First-principles data

Q: What does transition-state theory on optB88-vdW//r²SCAN+rVV10 give for the reaction C5H14NSi* → CH2* + C4H12NSi* at a full inhibitor layer of (dimethylamino)trimethylsilane (bound by SiMe3(NMe2) → SiC5H14N* + ½ H2; 1.9 per nm²) on clean ruthenium (0001) surface (1.57 nm² cell) (remark: r2SCAN+rVV10 missed its lab check on layers' densities and losses; a lower path may exist; with estimated vibrations)?
A: The Arrhenius activation energy of the forward reaction (250 °C) is 0.29 eV, the log10 of the rate constant of the forward reaction in s⁻¹ (250 °C) is 10.1 and the log10 of the forward rate per site in s⁻¹, ignoring the reverse reaction (250 °C) is 10.1.

Q: What does HSE06-D3(BJ)//r²SCAN+rVV10 give for tetrakis(dimethylamido)hafnium adsorbed on a full inhibitor layer of butanethiol (bound by BuSH → C4H9S* + H*; 0.8 per nm²) on clean, unfunctionalized surface of amorphous HfO2 (1.19 nm² cell) (remark: not checked against measurements; one patch of a glass that a learned potential made)?
A: The molecular adsorption energy (negative if bound) is -3.34 eV.

Q: What does transition-state theory on r²SCAN+rVV10 give for the reaction O-H* + MoCl5 → O-MoCl4* + HCl at a full inhibitor layer of (dimethylamino)dimethyl(3,3,3-trifluoropropyl)silane (bound by SiMe2(C2H4CF3)(NMe2) + H* → SiC5H10F3* + C2H7N; 2.1 per nm²) on a-SiO2 with an OH site density of 4.1 sites/nm² (1.45 nm² cell, gas at 10 Pa) (remark: not checked against measurements; an unconfirmed saddle; one patch of a glass that a learned potential made; the slab has a lower form; with estimated vibrations)?
A: The log10 of the net rate per site in s⁻¹, ignoring competing reactions (250 °C) is -5.4, the log10 of the net rate per site in s⁻¹, ignoring competing reactions (400 °C) is -4.4 and the log10 of the net rate per site in s⁻¹, ignoring competing reactions (550 °C) is -3.6.

Task: estimate the transition-state theory on optB88-vdW//r²SCAN+rVV10 result for the reaction [C7H5O2]* + Ru(tmm)(CO)3 → [C7H5O2]Ru(tmm)(CO)2* + CO (Ru(tmm)(CO)3 = tricarbonyl(trimethylenemethane)ruthenium) at a full inhibitor layer of benzoic acid (bound by PhCOOH → C7H5O2* + ½ H2; 5.6 per nm²), less one molecule per cell, on bare TiN(100) (1.78 nm² cell, gas at 10 Pa) (remark: not checked against measurements; from a constrained structure, not a true saddle; with estimated vibrations).
Answer: log10 of the rate constant of the reaction from the adsorbed state in s⁻¹ (250 °C) -58.6